{"formula": "InAlO₃(100) slab", "sg": "C2/m, no. 12", "case": "film 12.8 angstroms in thickness", "xc": "GGA-PBE", "electron affinity [eV]": 4.22}
{"formula": "greenockite (CdS)", "case": "Sb atom occupying a S lattice site, site fraction 1/18", "experiment": "undoped CdS (P63mc): band gap = 2.5 eV (298 K)", "xc": "PBE0", "remark": "doubtful", "calculated widest gap near the Fermi level [eV]": 1.198}
{"formula": "AlBN₂(112̄0) slab", "sg": "P3m1, no. 156", "case": "film 4.3 angstroms in thickness", "xc": "GGA-PBE", "ionization potential [eV]": 4.87}
{"formula": "La₂Zn₆Sn₃", "sg": "P6̄2m, no. 189", "xc": "vdW-DF2", "calculated band gap [eV]": 0.00}
{"formula": "B1 ScN", "case": "O atom occupying a N lattice site, site fraction 1/16", "xc": "GGA-PBE", "lattice constant a [Å]": 4.505, "mean distance from the doped site to its 6 nearest neighbours [Å]": 2.291, "change in volume per atom [%]": -0.296}
{"formula": "KHg₂", "sg": "Imma, no. 74", "case": "Na atom occupying a K lattice site, site fraction 1/8", "xc": "r²SCAN", "density of states within about 0.4 eV of the Fermi level [states/eV per atom]": 0.442}
{"formula": "FeCo₂Ni(110) slab", "sg": "P4/mmm, no. 123", "case": "film 5.2 angstroms in thickness", "xc": "LDA", "remark": "doubtful: it includes the strain energy of another functional's geometry", "surface energy [J/m²]": 3.35}
{"formula": "ordered Sn₀.₅Si₀.₂Ge₀.₃", "sg": "R3m, no. 160", "xc": "GGA-PBEsol", "density of states within about 0.4 eV of the Fermi level [states/eV per atom]": 0.169, "energy of mixing from SnGe and SnSi in the R3m structure [meV/atom]": 3.752}
{"formula": "AlN", "case": "neutral N vacancy, 36-atom simulation cell", "xc": "GGA-PBE", "net spin moment of the cell [μB]": 1, "largest spin moment on one atom [μB]": 0.263}
{"formula": "KIF4", "sg": "Fmmm", "case": "Se substituting for I, 1 in 4", "xc": "r²SCAN", "lattice constant a [Å]": 8.769, "lattice constant b [Å]": 8.894, "lattice constant c [Å]": 11.34, "mean distance from the doped site to its 4 nearest neighbours [Å]": 1.916, "change in volume per atom [%]": -2.053}
{"formula": "Hg3S2Se", "sg": "Cm", "xc": "GGA-PBEsol", "lattice constant a [Å]": 7.296, "lattice constant b [Å]": 12.64, "lattice constant c [Å]": 7.307, "density [g/cm³]": 7.787, "mean distance to the nearest neighbour [Å]": 2.559, "β of the conventional cell [°]": 109.5}
{"formula": "hcp Cd(101̄0) slab", "sg": "P6₃/mmc, no. 194", "case": "film 12.7 angstroms in thickness", "xc": "GGA-PBEsol", "density of states within about 0.4 eV of the Fermi level [states/eV per atom]": 0.311}
{"formula": "CuPt-ordered Al₀.₅Ga₀.₅As(112̄0) slab", "case": "film 12.2 angstroms in thickness", "xc": "WC", "ionization potential [eV]": 5.08}
{"formula": "PbSnSSe", "sg": "Pmm2", "case": "neutral Pb vacancy, 32-atom cell, from the pure elements", "xc": "PET-OMAD-S (machine-learned potential)", "defect formation energy [eV]": 1.23}
{"formula": "GeO", "sg": "P4/nmm", "case": "neutral O vacancy, 32-atom cell, Ge-rich", "xc": "SevenNet-0 (machine-learned potential)", "remark": "doubtful: it includes the strain energy of another functional's geometry", "defect formation energy [eV]": 0.99}
{"formula": "Mg₂ZnS₃", "sg": "Immm, no. 71", "case": "neutral Zn antisite on the S site (site 2 of 2), 30-atom host supercell, chemical potentials taken from the elemental phases", "xc": "GGA-PBE", "defect formation energy [eV]": 4.49}